crystal	symmetry	theory	G [GPa]	Young's modulus of elasticity [GPa]
VGe	P213	r²SCAN	77	201
hexagonal Na3Ca3AlP4	P6_3mc, no. 186	r²SCAN	26	66